According to DFT-r2SCAN, the (100) surface of HfNi<sub>2</sub>Si<sub>2</sub> (space group No. 139) (5.6 Å film) has a work function of 4.6 eV. At the DFT-r2SCAN level, the (100) surface of SrCa<sub>4</sub>Ag<sub>2</sub> (space group No. 11) (7.7 Å film) shows a work function of 3.0 eV. At the HSE12 level, a (11-20) slab of ScCu<sub>4</sub>P<sub>2</sub> (about 8 Å thick (on the ordered crystal's own axes), with Co for the outermost Cu) (remark: doubtful: this k-mesh is coarse for a metal) shows a work function of 3.9 eV. At the r2SCAN+SOC level, the (100) surface of Pd<sub>5</sub>Se (space group No. 12) (15.4 Å film) shows a work function of 5.1 eV. At the TASK level, the (10-10) surface of La<sub>2</sub>PdAl<sub>6</sub> (space group No. 164) (5.2 Å film) shows a work function of 2.1 eV. According to DFT-HSE06, the (010) surface of Nb11Mo (space group Cmmm) (20.8 Å film) has a work function of 4.7 eV. At the SG4 level, the (110) surface of RhInBi (space group No. 216) (20.5 Å film) shows a work function of 4.2 eV. According to HSEsol, the (100) surface of Zr<sub>2</sub>Co<sub>2</sub>Sn (space group No. 127) (7.1 Å film) has a work function of 3.5 eV. According to DFT-HSE06, the (101) surface of CoAu<sub>5</sub> (space group No. 123) (11.1 Å film) has a work function of 4.9 eV. According to DFT-HSE06, the (101) surface of Ti<sub>5</sub>Te<sub>4</sub> (space group No. 87) (6.9 Å film) has a work function of 3.7 eV. According to HSE12s, the (100) surface of BaPdGeSi2 (space group I4mm) (8.8 Å film) has a work function of 3.7 eV. According to OFR2, the (010) surface of Rh<sub>5</sub>Si<sub>3</sub> (space group No. 55) (10.1 Å film) has a work function of 4.3 eV. According to DFT-r2SCAN, the (11-20) surface of CoPt<sub>2</sub>Ni<sub>3</sub> (space group No. 156) (7.9 Å film) has a work function of 4.7 eV. At the r2SCAN-L level, the (11-20) surface of SrCuP (space group No. 187) (18.2 Å film) shows a work function of 2.9 eV. At the DFT-PBEsol level, a (110) slab of CaPtZn<sub>3</sub> (about 10 Å thick ({112} on the underlying tetragonal axes), with La for the outermost Ca) shows a work function of 3.3 eV. At the r2SCAN+D3(BJ) level, the (111) surface of L12 TaRh<sub>3</sub> (13.3 Å film) shows a work function of 5.0 eV. At the DFT-r2SCAN level, the (010) surface of ZrSb (space group No. 63) (5.2 Å film) shows a work function of 4.6 eV. At the r2SCAN+rVV10 level, the (110) surface of Ta<sub>4</sub>Mn (space group No. 87) (15.3 Å film) shows a work function of 4.2 eV. According to HISS, the (101) surface of Ru<sub>2</sub>CoAl<sub>3</sub> (space group No. 123) (5.6 Å film) (remark: doubtful: the cells may be in different spin or electronic states, so their differences needn't come from the stated change) has a work function of 4.2 eV. At the DFT (LDA) level, the (010) surface of TiNiAl<sub>6</sub> (space group No. 12) (5.9 Å film) shows a work function of 4.3 eV. According to AM05, the (110) surface of Co<sub>2</sub>NiAg (space group No. 99) (5.5 Å film) has a work function of 4.4 eV. At the DFT-HSE06 level, the (110) surface of Sc4FeGa3 (space group P4/mmm) (11.3 Å film) shows a work function of 4.0 eV. According to r2SCAN+rVV10+SOC, the (010) surface of Ti<sub>3</sub>Ru (space group No. 63) (17.7 Å film) has a work function of 4.2 eV. According to DFT-r2SCAN, the (111) surface of Co<sub>8</sub>N (space group No. 225) (12.3 Å film) has a work function of 5.2 eV. According to DFT-PBEsol, the (11-20) surface of V<sub>4</sub>AuC<sub>2</sub>S (space group No. 187) (6.0 Å film) has a work function of 4.3 eV. According to DFT-HSE06, the (100) surface of CeIrGe<sub>3</sub> (space group No. 107) (4.4 Å film) (remark: doubtful) has a work function of 4.6 eV. At the DFT-r2SCAN level, the (101) surface of Ti<sub>5</sub>Co<sub>4</sub>Cu (space group No. 123) (11.5 Å film) (remark: doubtful) shows a work function of 3.9 eV. At the BEEF-vdW level, the (10-10) surface of Ni<sub>2</sub>Zn<sub>2</sub>Ge (space group No. 164) (6.8 Å film) shows a work function of 4.6 eV. According to DFT-PBEsol, the (110) surface of RhPt<sub>2</sub>Pd<sub>8</sub> (space group No. 12) (11.2 Å film) has a work function of 5.1 eV. At the DFT-r2SCAN level, the (10-10) surface of MnAl<sub>5</sub> (space group No. 182) (4.1 Å film) (remark: doubtful) shows a work function of 4.3 eV. At the DFT-PBEsol level, the (10-11) surface of IrCo (space group P-3m1) (6.6 Å film) shows a work function of 4.8 eV. At the DFT-PBEsol level, the (100) surface of MgLaZnIn<sub>2</sub> (space group No. 119) (9.0 Å film) shows a work function of 3.2 eV.